Calculated properties

compound  case  method  remark  result
AlH₂(a) → AlH(a) + H(a) on the Mo(110) facet  -  RPBE//rev-vdW-DF2  no saddle, as the path falls straight to the products; the top lies below the separated reactants or products  peak energy of the proposed reaction pathway with respect to the adsorbed reactant -0.02 eV
SiH₃OC(CH₃)(CHC(CH₃)(O))(ads) → SiH₂OC(CH₃)(CHC(CH₃)(O))(ads) + H(ads) on Ir(111)  -  rev-vdW-DF2  this method missed its lab check; a lower, chelated state may have been missed; the barrier may be far too high, as the path may not begin at the reactant's lowest pose; it probably has a faster way to split; no saddle was found on the path; further bonds break past the saddle  peak energy of the proposed reaction pathway with respect to the adsorbed reactant 0.65 eV
reaction Ru(cyclo[C(C(CH3)2)CHCHC(CH3)CHCH])(chd)* → Ru(chd)* + cyclo[C(C(CH3)2)CHCHC(CH3)CHCH]* on Ru(0001)  chd: 1,3-cyclohexadiene  rev-vdW-DF2  this method missed its lab check; a bond is so stretched that an adsorbate may be little more than its pieces; the path may not begin at the reactant's pose; no saddle was found on the path  peak energy of the proposed reaction pathway with respect to the adsorbed reactant 0.00 eV
the reaction Rh(cyclo[CCHCHCHCH])(C2H4)2* → Rh(C2H4)2* + cyclo[CCHCHCHCH]* on Rh(211)  -  optB88-vdW//rev-vdW-DF2  the same calculation in rev-vdW-DF2 missed its lab check; no saddle, and the path may rise further  peak energy of the proposed reaction pathway with respect to the adsorbed reactant 0.72 eV
the reaction AlH2(Me-amd)* → AlH(Me-amd)* + H* on Al/Sc-terminated Al3Sc(111)  Me-amd: N,N'-dimethylacetamidinate  r2SCAN+rVV10//rev-vdW-DF2  the same calculation in rev-vdW-DF2 missed its lab check; no saddle, as the path falls straight to the products; the top lies below the separated reactants or products  peak energy of the proposed reaction pathway with respect to the adsorbed reactant -0.14 eV; Ea,app along the proposed path (gas-phase reactant as reference) -1.71 eV
the reaction SiF2CH3* → SiFCH3* + F* on Si-terminated tetragonal MoSi2(112)  -  r2SCAN+rVV10//rev-vdW-DF2  the same calculation in rev-vdW-DF2 missed its lab check; no saddle was found on the path  peak energy of the proposed reaction pathway with respect to the adsorbed reactant 0.33 eV
SiClF* → SiF* + Cl* on Ni/Si-terminated NiSi(111)  -  optB88-vdW//rev-vdW-DF2  the same calculation in rev-vdW-DF2 missed its lab check; no saddle, as the path falls straight to the products  peak energy of the proposed reaction pathway with respect to the adsorbed reactant 0.30 eV
the reaction Al(C2H5)2(Cp)* → Al(C2H5)2* + (Cp)* on Al-terminated γ-TiAl(110)  -  r2SCAN+rVV10//rev-vdW-DF2  the same calculation in rev-vdW-DF2 missed its lab check; no saddle was found on the path; the slab's lower magnetic state isn't used; a reactant or product has no intact minimum; further bonds break past the saddle  peak energy of the proposed reaction pathway with respect to the adsorbed reactant 0.27 eV; Ea,app along the proposed path (gas-phase reactant as reference) -1.04 eV